{"formula": "Mo3Te4", "sg": "R-3", "xc": "r²SCAN", "work of adhesion to MgO(001) (r2SCAN) [J m-2]": 0.09, "interfacial energy γ with the (001) surface of MgO calculated using the r2SCAN functional [J m-2]": 1.28, "r2SCAN wetting ratio Wa/Wc on MgO(001) substrates": 0.16}
{"formula": "Nb3Sb", "sg": "Pm-3n", "xc": "r²SCAN", "work of adhesion to MgO(001) (r2SCAN) [J m-2]": 1.20, "r2SCAN wetting ratio Wa/Wc on MgO(001) substrates": 0.29}
{"formula": "tungsten boride (W₂B)", "sg": "I4/mcm, tetragonal", "xc": "r²SCAN", "work of adhesion to MgO(001) (r2SCAN) [J m-2]": 0.56}
{"formula": "intermetallic CaBi₂", "sg": "Cmcm, orthorhombic", "xc": "r²SCAN", "work of adhesion to MgO(001) (r2SCAN) [J m-2]": 0.21, "interfacial energy γ with the (001) surface of MgO calculated using the r2SCAN functional [J m-2]": 1.24, "r2SCAN wetting ratio Wa/Wc on MgO(001) substrates": 0.30}
{"formula": "intermetallic LaGaBi₂", "sg": "P6/mmm, hexagonal", "xc": "r²SCAN", "work of adhesion to MgO(001) (r2SCAN) [J m-2]": 0.23, "r2SCAN wetting ratio Wa/Wc on MgO(001) substrates": 0.15}
{"formula": "hafnium zinc nitride (Hf₂ZnN)", "sg": "P6₃/mmc, hexagonal", "case": "partner: MgO(001)", "xc": "r²SCAN", "work of adhesion to MgO(001) (r2SCAN) [J m-2]": 0.63, "r2SCAN wetting ratio Wa/Wc on MgO(001) substrates": 0.18}
{"formula": "intermetallic SrNi₄Sn₂", "sg": "I4/mcm, tetragonal", "case": "partner: MgO(001), face: (1 0 1)", "xc": "r²SCAN", "work of adhesion to MgO(001) (r2SCAN) [J m-2]": 0.54}
{"formula": "intermetallic HfPtZn₂", "sg": "Cmcm, orthorhombic", "xc": "r²SCAN", "work of adhesion to MgO(001) (r2SCAN) [J m-2]": 0.36, "interfacial energy γ with the (001) surface of MgO calculated using the r2SCAN functional [J m-2]": 1.94, "r2SCAN wetting ratio Wa/Wc on MgO(001) substrates": 0.15}
{"formula": "intermetallic LiCu₄", "sg": "I4/m, tetragonal", "xc": "r²SCAN", "work of adhesion to MgO(001) (r2SCAN) [J m-2]": 0.55}
{"formula": "intermetallic ZrNbGa₆", "sg": "P4/mmm, tetragonal", "case": "partner: MgO(001), face: (1 1 2)", "xc": "r²SCAN", "work of adhesion to MgO(001) (r2SCAN) [J m-2]": 0.40, "r2SCAN wetting ratio Wa/Wc on MgO(001) substrates": 0.15, "interfacial energy γ with the (001) surface of MgO calculated using the r2SCAN functional [J m-2]": 2.07}
{"formula": "niobium tin antimonide (Nb₆SnSb)", "sg": "Pm3̄, cubic", "xc": "r²SCAN", "work of adhesion to MgO(001) (r2SCAN) [J m-2]": 1.20, "r2SCAN wetting ratio Wa/Wc on MgO(001) substrates": 0.29}